Q: What does RPBE ΔSCF on r²SCAN+rVV10 geometries give for a C atom (in C2H5N; bonded to 2 H and N, and to Ru of the surface) of the adsorbed product of the step NMe2* → MeN=CH2* + H* (earlier: NMe2 is adsorbed alone) on clean (0001) surface of ruthenium (adsorbate coverage of 0.99 per nm²) (remark: its lab check passed, but had no case like this; the product may have lower forms)?
A: The C 1s binding energy (referenced to the Fermi level, calibrated to one measured line) is 283.88 eV.

Q: What does PBEsol ΔSCF on r²SCAN+rVV10 geometries give for a C atom (bonded to 2 H, C and Ga) of intact adsorbed GaEt3 on bare Mo(110) (coverage 0.89 per nm²) (remark: its lab check passed, but had no case like this; at best metastable, as a reacted form is lower)?
A: The C 1s binding energy (referenced to the Fermi level, calibrated to one measured line) is 283.84 eV.

Task: estimate the PBEsol ΔSCF on r²SCAN+rVV10 geometries result for a C atom (bonded to 3 H and N; one of 2 alike) of gaseous (ethyldimethylamine)trihydridoaluminium (AlH3(NEtMe2)) (isolated molecule) (remark: its lab check passed, but lacked some of these elements).
Answer: C 1s binding energy (referenced to the vacuum level, calibrated to one measured line) 291.95 eV and C 1s XPS peak shift in binding energy, referenced to C with 4 bonded H neighbours in CH4 vapour 1.11 eV

Task: estimate the HSE06 ΔSCF on r²SCAN+rVV10 geometries result for a C atom (in C2H6NSi; bonded to 2 H, N and Si) of the adsorbed product of the step O-SiH(NMe2)2* → O-SiH(NMeCH2)* + HNMe2 (earlier: SiH(NMe2)3 binds at O-H and loses NMe2 as HNMe2) on (101) surface of α-cristobalite SiO2 with a single-silanol density of 4.9 nm⁻² (adsorbate coverage of 0.61 per nm²) (remark: its lab check passed, but had no case like this; the product may have lower forms).
Answer: C 1s binding energy (referenced to the vacuum level of the adsorbate-free surface, calibrated to one measured line) 290.75 eV

Task: estimate the PBEsol ΔSCF on r²SCAN+rVV10 geometries result for a C atom (bonded to H, O and 2 C) of intact adsorbed iPrOH on AlN(10-10) (clean surface) (adsorbate coverage of 1.08 per nm²) (remark: its lab check passed, but had no case like this; at best metastable, as a reacted form is lower).
Answer: C 1s binding energy (referenced to the vacuum level of the adsorbate-free surface, calibrated to one measured line) 292.23 eV

Q: What does r²SCAN ΔSCF on r²SCAN+rVV10 geometries give for a C atom (in C6H6N; bonded to H and 2 C; one of 2 alike) of the adsorbed product of the step aniline → NHPh* + H* (aniline dissociates at a bond to H) on clean (0001) surface of cobalt (adsorbate coverage of 1.19 per nm²) (remark: its lab check passed, but had no case like this; the product may have lower forms)?
A: The C 1s binding energy (referenced to the Fermi level, calibrated to one measured line) is 284.67 eV.

Q: What does HSE06 ΔSCF on r²SCAN+rVV10 geometries give for a C atom (in C3H9HfO3; bonded to 3 H and O; one of 3 alike) of the adsorbed product of the step O-H* + Hf(OMe)4 → O-Hf(OMe)3* + MeOH on α-Al2O3 (0001) (hydroxylated, bridging OH: 15.3 nm⁻²) (adsorbate coverage of 0.73 per nm²) (remark: its lab check passed, but had no case like this; the product may have lower forms)?
A: The C 1s binding energy (referenced to the vacuum level of the adsorbate-free surface, calibrated to one measured line) is 290.39 eV.

Q: What does r²SCAN ΔSCF on r²SCAN+rVV10 geometries give for a C atom (bonded to 3 H and N; C-N 1.44 Å) of intact adsorbed Al(NMe2)3 on NiAl(110) (clean surface) (adsorbate coverage of 1.08 per nm²) (remark: its lab check passed, but had no case like this; the hole is probably overscreened in this small cell)?
A: The C 1s binding energy (referenced to the Fermi level, calibrated to one measured line) is 285.04 eV.

Q: What does RPBE ΔSCF on r²SCAN+rVV10 geometries give for a C atom (bonded to 2 F, and to 2 Ru of the surface) of intact adsorbed CF2 on RuAl(110) (clean surface) (adsorbate coverage of 1.00 per nm²) (remark: its lab check passed, but had no case like this; at best metastable, as a reacted form is lower)?
A: The C 1s binding energy (referenced to the Fermi level, calibrated to one measured line) is 286.73 eV.

Q: What does PBEsol ΔSCF on r²SCAN+rVV10 geometries give for a C atom (in C13H17HfO; bonded to 3 C and Hf; one of 2 alike) of the adsorbed product of the step O-H* + Hf(MeCp)2Me(OMe) → O-Hf(MeCp)2(OMe)* + CH4 on hydroxylated (-111) face of monoclinic-phase HfO2 bearing 2.3 terminal and 2.3 bridging OH groups per square nanometer (adsorbate coverage of 0.76 per nm²) (remark: its lab check passed, but had no case like this; the product may have lower forms)?
A: The C 1s binding energy (referenced to the vacuum level of the adsorbate-free surface, calibrated to one measured line) is 289.99 eV.

Task: estimate the r²SCAN ΔSCF on r²SCAN+rVV10 geometries result for a C atom (bonded to H, 2 C and Mg; one of 2 alike) of intact adsorbed MgCp2 on bare amorphous InGaZnO4 substrate (adsorbate coverage of 0.86 per nm²) (remark: its lab check passed, but had no case like this; one small patch, and a learned potential made the glass; partly dissociated, with a bond stretched by over 18%; at best metastable, as a reacted form is lower).
Answer: C 1s binding energy (referenced to the vacuum level of the adsorbate-free surface, calibrated to one measured line) 289.57 eV

Task: estimate the PBEsol ΔSCF on r²SCAN+rVV10 geometries result for a C atom (in C2H6ClSi; bonded to 3 H and Si; one of 2 alike) of reacted SiMe2Cl2 (split into C2H6ClSi (on Si) and Cl (on Si)) on bare Si(100), with buckled dimers (p(2×2)) (coverage 0.85 per nm²) (remark: its lab check passed, but had no case like this; other products may be lower).
Answer: C 1s binding energy (referenced to the vacuum level of the adsorbate-free surface, calibrated to one measured line) 289.24 eV

Q: What does PBEsol ΔSCF on r²SCAN+rVV10 geometries give for a C atom (bonded to 3 H and O; one of 4 alike) of gaseous tetramethoxysilane (Si(OMe)4) (free molecule)?
A: The C 1s binding energy (referenced to the vacuum level, calibrated to one measured line) is 292.19 eV and the C 1s XPS peak shift in binding energy, referenced to C with 4 bonded H neighbours in CH4 vapour is 1.35 eV.

Task: estimate the PBEsol ΔSCF on r²SCAN+rVV10 geometries result for a C atom (in C2H6Ga; bonded to 3 H and Ga; one of 2 alike) of reacted GaMe3 (split into C2H6Ga (on Ge) and CH3 (on Ge)) on pristine p(2×2)-reconstructed Ge(100) with buckled dimers (adsorbate coverage of 0.78 per nm²) (remark: its lab check passed, but had no case like this; other products may be lower).
Answer: C 1s binding energy (referenced to the vacuum level of the adsorbate-free surface, calibrated to one measured line) 288.67 eV

Task: estimate the RPBE ΔSCF on r²SCAN+rVV10 geometries result for a C atom (in C2H4O; bonded to O and C, and to 3 W of the surface) of reacted acetic acid (split into C2H4O (on W) and O (on W)) on clean (110) surface of tungsten (adsorbate coverage of 0.88 per nm²) (remark: its lab check passed, but had no case like this; other products may be lower).
Answer: C 1s binding energy (referenced to the Fermi level, calibrated to one measured line) 284.81 eV

Task: estimate the RPBE ΔSCF on r²SCAN+rVV10 geometries result for a C atom (bonded to H and 2 C; one of 3 alike) of intact adsorbed Pt(MeCp)Me3 on TiN(100) (clean surface) (adsorbate coverage of 0.86 per nm²) (remark: its lab check passed, but had no case like this; partly dissociated, with a bond stretched by over 18%).
Answer: C 1s binding energy (referenced to the Fermi level, calibrated to one measured line) 284.42 eV

Task: estimate the PBEsol ΔSCF on r²SCAN+rVV10 geometries result for a C atom (in C2H5S; bonded to 2 H, C and S) of the adsorbed product of the step OH* + EtSH → SEt* + H2O on hydroxyl-terminated hexagonal La2O3(0001) with a surface OH density of 10.0 nm⁻² (adsorbate coverage of 0.83 per nm²) (remark: its lab check passed, but had no case like this; one of several forms of this termination; the surface is metastable, as it has a lower form; the product may have lower forms; a little less sure, as it converged slowly).
Answer: C 1s binding energy (referenced to the vacuum level of the adsorbate-free surface, calibrated to one measured line) 289.29 eV

Task: estimate the PBEsol ΔSCF on r²SCAN+rVV10 geometries result for a C atom (bonded to 3 H and C; one of 4 alike) of intact adsorbed Hf(NEtMe)4 on bare (-111) surface of monoclinic ZrO2 (adsorbate coverage of 0.75 per nm²) (remark: its lab check passed, but had no case like this).
Answer: C 1s binding energy (referenced to the vacuum level of the adsorbate-free surface, calibrated to one measured line) 289.80 eV

Task: estimate the HSE06 ΔSCF on r²SCAN+rVV10 geometries result for a C atom (in C4H10Al; bonded to 2 H, C and Al; one of 2 alike) of reacted AlEt3 (split into C4H10Al (on Ge) and C2H5 (on Si)) on Si0.5Ge0.5(100)-2×1 with 1 ML of H (one on every dimer atom) (adsorbate coverage of 0.82 per nm²) (remark: its lab check passed, but had no case like this; one random arrangement of the alloy; other products may be lower).
Answer: C 1s binding energy (referenced to the vacuum level of the adsorbate-free surface, calibrated to one measured line) 288.45 eV

Task: estimate the r²SCAN ΔSCF on r²SCAN+rVV10 geometries result for a C atom (bonded to 3 F and C) of intact adsorbed CF3COOH on Ir(111)-(2×2) with 0.25 ML of O in fcc sites (adsorbate coverage of 0.98 per nm²) (remark: its lab check passed, but had no case like this; at best metastable, as a reacted form is lower; a bond of the surface opens).
Answer: C 1s binding energy (referenced to the Fermi level, calibrated to one measured line) 291.06 eV

Task: estimate the PBEsol ΔSCF on r²SCAN+rVV10 geometries result for a C atom (bonded to 2 H, C and Al; one of 3 alike) of intact adsorbed AlEt3 on OH-terminated 4H-SiC(0001) (one OH per surface Si atom) (adsorbate coverage of 1.02 per nm²) (remark: its lab check passed, but had no case like this; an idealized termination).
Answer: C 1s binding energy (referenced to the vacuum level of the adsorbate-free surface, calibrated to one measured line) 287.71 eV and carbon 1s core-electron binding energy shift (ΔCEBE) from the same level in the substrate -0.15 eV

Task: estimate the PBEsol ΔSCF on r²SCAN+rVV10 geometries result for a C atom (in C8H24N4Ta; bonded to 3 H and N; one of 8 alike) of the adsorbed product of the step N-H* + Ta(NMe2)5 → N-Ta(NMe2)4* + HNMe2 on NH2/NH-terminated β-Si3N4(0001) with 6.0 NH2 nm⁻² and 6.0 NH nm⁻² (adsorbate coverage of 0.67 per nm²) (remark: its lab check passed, but had no case like this; the product may have lower forms).
Answer: C 1s binding energy (referenced to the vacuum level of the adsorbate-free surface, calibrated to one measured line) 289.40 eV

Q: What does HSE06 ΔSCF on r²SCAN+rVV10 geometries give for a C atom (bonded to H, 2 C and Os; one of 10 alike) of gaseous bis(cyclopentadienyl)osmium (OsCp2) (isolated molecule) (remark: its lab check passed, but lacked some of these elements)?
A: The C 1s binding energy (referenced to the vacuum level, calibrated to one measured line) is 290.25 eV and the C 1s XPS peak shift in binding energy, referenced to C with 4 bonded H neighbours in CH4 vapour is -0.59 eV.

Task: estimate the RPBE ΔSCF on r²SCAN+rVV10 geometries result for a C atom (bonded to H, 2 C and Zr; one of 5 alike) of gaseous (cyclopentadienyl)tris(dimethylamido)zirconium (ZrCp(NMe2)3) (isolated molecule) (remark: its lab check passed, but lacked some of these elements).
Answer: C 1s binding energy (referenced to the vacuum level, calibrated to one measured line) 289.74 eV and C 1s XPS peak shift in binding energy, referenced to C with 4 bonded H neighbours in CH4 vapour -1.10 eV